Calculated properties

With r2SCAN + SOC, we obtain for C5H12ClN [P2_1/c, #14] a valence-band spin-splitting energy of 0.00 meV, a valence-band spin-splitting strength αv of 0.00 eV Å, a conduction-electron spin splitting of 0.00 meV and a spin-splitting parameter α of the conduction band of 0.00 eV Å.
With r2SCAN + SOC, we obtain for C5H6ClN3O2 [P-1, #2] a valence-band spin-splitting energy of 0.00 meV, a valence-band spin-splitting strength αv of 0.00 eV Å, a conduction-electron spin splitting of 0.00 meV and a spin-splitting parameter α of the conduction band of 0.00 eV Å.